| crystal | symmetry | case | theory | remark | result |
|---|---|---|---|---|---|
| tetragonal Hf2Nb2Cu | I4/mmm | - | PET-OMat-S (machine-learned potential) | - | softest optical mode frequency at q = 0 (negative if unstable) 61.62 cm⁻¹ |
| tetragonal LiSr2AgO4 | P4/mmm | - | HSE06 | - | softest optical mode frequency at q = 0 (negative if unstable) 95.76 cm⁻¹ |
| trigonal NbPt3S8 | P-3m1 | - | BEEF-vdW | doubtful: it relaxed to a cell whose proportions differ from the given one's by over 8% | softest optical mode frequency at q = 0 (negative if unstable) -120.1 cm⁻¹ |
| MgCd3S4 | P-43m | -0.8% biaxial strain in the (001) plane | PBEsol | - | softest optical mode frequency at q = 0 (negative if unstable) 52.11 cm⁻¹ |
| ZrAgAl | P-6m2 | - | BLYP | - | softest optical mode frequency at q = 0 (negative if unstable) 93.93 cm⁻¹ |
| Ru3Ni | P-6m2 | - | PET-OMat-S (machine-learned potential) | - | softest optical mode frequency at q = 0 (negative if unstable) 129.8 cm⁻¹ |
| SiSSe | Cc | - | PBEsol | - | softest optical mode frequency at q = 0 (negative if unstable) 78.60 cm⁻¹; average κL at 300 K 6.558 W/m·K; directionally averaged lattice thermal conductivity at 300 K without isotope scattering 6.787 W/m·K |
| monoclinic AgBS2 | C2/c | - | LDA | - | softest optical mode frequency at q = 0 (negative if unstable) 20.84 cm⁻¹ |